Simulation summary

Crystal, System, Method, Remark, log10 of the uptake rate on oxidised Mo over that on SiO2 at 250 °C, log10 of the uptake rate on oxidised Mo over that on SiO2 at 350 °C
"a-MoO3 vs. a-SiO2 substrate pair (the former modeling Mo native oxide with 4.1 OH/nm², the latter with 4.1 OH/nm²)", "initial uptake of bis(acetylacetonato)dicarbonylruthenium with no inhibitor, precursor at 10 Pa", transition-state theory on HSE06-D3(BJ)//r²SCAN+rVV10 (no better than guessing on published processes), "r2SCAN+rVV10 missed its lab check on sticking probabilities; first steps on ideal surfaces, not a film's selectivity; one patch of a glass that a learned potential made; the slab has a lower form; this approach missed its lab check on selectivity; uptake on SiO2 is rough; uptake on oxidised Mo is rough", 3.8, 2.1